Within Boltzmann equation in PET-MAD, on a structure that the potential relaxed and DFT didn't, Cu4Zn2SnSiTe8 (No. 81) (temperature: 300) is found to have a coherence fraction κ_C/κ_L at 300 K (MLIP, BTE) of 1.57 %, a four-phonon scattering fraction for heat-carrying phonons at 300 K (BTE, MLIP) of 14.8 %, a phonon mean free path at 50% cumulative lattice thermal conductivity at 300 K (BTE, machine-learning potential) of 127.9 nm, a phonon thermal conductivity along a at 300 K from the BTE with MLIP force constants of 7.77 W/(m K), a κ_ph,b (300 K, MLIP + BTE) of 7.77 W/(m K) and a lattice thermal conductivity κ_L in the c direction at 300 K from the phonon BTE with a machine learning interatomic potential of 7.26 W/(m K).
Within Boltzmann equation in PET-MAD, on a structure that the potential relaxed and DFT didn't, osmium diselenide (No. 205) (temperature: 300) is found to have a coherence fraction κ_C/κ_L at 300 K (MLIP, BTE) of 1.00 %, a four-phonon scattering fraction for heat-carrying phonons at 300 K (BTE, MLIP) of 2.0 %, a phonon mean free path at 50% cumulative lattice thermal conductivity at 300 K (BTE, machine-learning potential) of 79.7 nm, a phonon thermal conductivity along a at 300 K from the BTE with MLIP force constants of 20.72 W/(m K), a κ_ph,b (300 K, MLIP + BTE) of 20.72 W/(m K) and a lattice thermal conductivity κ_L in the c direction at 300 K from the phonon BTE with a machine learning interatomic potential of 20.72 W/(m K).
Ca2MgC3O9 (No. 9) (temperature: 300) was studied in Boltzmann equation in PET-MAD, on a structure that the potential relaxed and DFT didn't, where its coherence fraction κ_C/κ_L at 300 K (MLIP, BTE) equals 51.00 %, its four-phonon scattering fraction for heat-carrying phonons at 300 K (BTE, MLIP) equals 23.0 %, its phonon mean free path at 50% cumulative lattice thermal conductivity at 300 K (BTE, machine-learning potential) equals 6.9 nm, its phonon thermal conductivity along a at 300 K from the BTE with MLIP force constants equals 1.10 W/(m K), its κ_ph,b (300 K, MLIP + BTE) equals 1.09 W/(m K) and its lattice thermal conductivity κ_L in the c direction at 300 K from the phonon BTE with a machine learning interatomic potential equals 1.33 W/(m K).
Mg49Ge17Bi6Sb4 (F-43m) (temperature: 300) was studied in Boltzmann equation in PET-MAD, on a structure that the potential relaxed and DFT didn't, where its coherence fraction κ_C/κ_L at 300 K (MLIP, BTE) equals 48.18 %, its four-phonon scattering fraction for heat-carrying phonons at 300 K (BTE, MLIP) equals 10.1 %, its phonon mean free path at 50% cumulative lattice thermal conductivity at 300 K (BTE, machine-learning potential) equals 38.2 nm, its phonon thermal conductivity along a at 300 K from the BTE with MLIP force constants equals 0.94 W/(m K), its κ_ph,b (300 K, MLIP + BTE) equals 0.94 W/(m K) and its lattice thermal conductivity κ_L in the c direction at 300 K from the phonon BTE with a machine learning interatomic potential equals 0.94 W/(m K).
Within Boltzmann equation in PET-MAD, on a structure that the potential relaxed and DFT didn't, Zn2W3O8 (No. 186) (temperature: 300) is found to have a coherence fraction κ_C/κ_L at 300 K (MLIP, BTE) of 2.00 %, a four-phonon scattering fraction for heat-carrying phonons at 300 K (BTE, MLIP) of 4.0 %, a phonon mean free path at 50% cumulative lattice thermal conductivity at 300 K (BTE, machine-learning potential) of 77.7 nm, a phonon thermal conductivity along a at 300 K from the BTE with MLIP force constants of 14.82 W/(m K), a κ_ph,b (300 K, MLIP + BTE) of 14.82 W/(m K) and a lattice thermal conductivity κ_L in the c direction at 300 K from the phonon BTE with a machine learning interatomic potential of 7.52 W/(m K).
RbKGd2S4 (No. 166) (temperature: 300) was studied in Boltzmann equation in PET-OMat, on a structure that the potential relaxed and DFT didn't, where its coherence fraction κ_C/κ_L at 300 K (MLIP, BTE) equals 3.39 %, its four-phonon scattering fraction for heat-carrying phonons at 300 K (BTE, MLIP) equals 10.0 %, its phonon mean free path at 50% cumulative lattice thermal conductivity at 300 K (BTE, machine-learning potential) equals 17.7 nm, its phonon thermal conductivity along a at 300 K from the BTE with MLIP force constants equals 3.53 W/(m K), its κ_ph,b (300 K, MLIP + BTE) equals 3.53 W/(m K) and its lattice thermal conductivity κ_L in the c direction at 300 K from the phonon BTE with a machine learning interatomic potential equals 1.36 W/(m K).
LaYB2O6 (P21/c) (temperature: 300) was studied in Boltzmann equation in PET-MAD, on a structure that the potential relaxed and DFT didn't, where its coherence fraction κ_C/κ_L at 300 K (MLIP, BTE) equals 45.86 %, its four-phonon scattering fraction for heat-carrying phonons at 300 K (BTE, MLIP) equals 9.8 %, its phonon mean free path at 50% cumulative lattice thermal conductivity at 300 K (BTE, machine-learning potential) equals 2.1 nm, its phonon thermal conductivity along a at 300 K from the BTE with MLIP force constants equals 1.25 W/(m K), its κ_ph,b (300 K, MLIP + BTE) equals 1.25 W/(m K) and its lattice thermal conductivity κ_L in the c direction at 300 K from the phonon BTE with a machine learning interatomic potential equals 1.09 W/(m K).
Sn5SeS4 (No. 40) (temperature: 300) was studied in Boltzmann equation in PET-MAD, on a structure that the potential relaxed and DFT didn't, where its coherence fraction κ_C/κ_L at 300 K (MLIP, BTE) equals 17.88 %, its four-phonon scattering fraction for heat-carrying phonons at 300 K (BTE, MLIP) equals 7.1 %, its phonon mean free path at 50% cumulative lattice thermal conductivity at 300 K (BTE, machine-learning potential) equals 18.7 nm, its phonon thermal conductivity along a at 300 K from the BTE with MLIP force constants equals 2.24 W/(m K), its κ_ph,b (300 K, MLIP + BTE) equals 0.64 W/(m K) and its lattice thermal conductivity κ_L in the c direction at 300 K from the phonon BTE with a machine learning interatomic potential equals 1.78 W/(m K).
CaNb2O4 (No. 25) (temperature: 300) was studied in Boltzmann equation in PET-MAD, on a structure that the potential relaxed and DFT didn't, where its coherence fraction κ_C/κ_L at 300 K (MLIP, BTE) equals 0.41 %, its four-phonon scattering fraction for heat-carrying phonons at 300 K (BTE, MLIP) equals 2.2 %, its phonon mean free path at 50% cumulative lattice thermal conductivity at 300 K (BTE, machine-learning potential) equals 54.4 nm, its phonon thermal conductivity along a at 300 K from the BTE with MLIP force constants equals 39.07 W/(m K), its κ_ph,b (300 K, MLIP + BTE) equals 9.66 W/(m K) and its lattice thermal conductivity κ_L in the c direction at 300 K from the phonon BTE with a machine learning interatomic potential equals 27.75 W/(m K).
Cs2CaSe2O6 (No. 166) (temperature: 300) was studied in Boltzmann equation in PET-MAD, on a structure that the potential relaxed and DFT didn't, where its coherence fraction κ_C/κ_L at 300 K (MLIP, BTE) equals 15.00 %, its four-phonon scattering fraction for heat-carrying phonons at 300 K (BTE, MLIP) equals 20.0 %, its phonon mean free path at 50% cumulative lattice thermal conductivity at 300 K (BTE, machine-learning potential) equals 5.5 nm, its phonon thermal conductivity along a at 300 K from the BTE with MLIP force constants equals 1.55 W/(m K), its κ_ph,b (300 K, MLIP + BTE) equals 1.55 W/(m K) and its lattice thermal conductivity κ_L in the c direction at 300 K from the phonon BTE with a machine learning interatomic potential equals 0.85 W/(m K).
Within Boltzmann equation in PET-OMat, on a structure that the potential relaxed and DFT didn't, NpTi2O6 (No. 12) (temperature: 300) is found to have a coherence fraction κ_C/κ_L at 300 K (MLIP, BTE) of 12.00 %, a four-phonon scattering fraction for heat-carrying phonons at 300 K (BTE, MLIP) of 10.0 %, a phonon mean free path at 50% cumulative lattice thermal conductivity at 300 K (BTE, machine-learning potential) of 40.4 nm, a phonon thermal conductivity along a at 300 K from the BTE with MLIP force constants of 3.60 W/(m K), a κ_ph,b (300 K, MLIP + BTE) of 5.62 W/(m K) and a lattice thermal conductivity κ_L in the c direction at 300 K from the phonon BTE with a machine learning interatomic potential of 3.61 W/(m K).
Within Boltzmann equation in PET-MAD, on a structure that the potential relaxed and DFT didn't, CaO (P63/mmc) (temperature: 300, grain: 20) is found to have a coherence fraction κ_C/κ_L at 300 K (MLIP, BTE) of 0.42 %, a four-phonon scattering fraction for heat-carrying phonons at 300 K (BTE, MLIP) of 5.8 %, a phonon mean free path at 50% cumulative lattice thermal conductivity at 300 K (BTE, machine-learning potential) of 78.6 nm, a phonon thermal conductivity along a at 300 K from the BTE with MLIP force constants of 33.26 W/(m K), a κ_ph,b (300 K, MLIP + BTE) of 33.26 W/(m K) and a lattice thermal conductivity κ_L in the c direction at 300 K from the phonon BTE with a machine learning interatomic potential of 57.20 W/(m K). As measured, CaO (Fm-3m) has a thermal conductivity of 14 W/(m K) (ceramic, pore-free).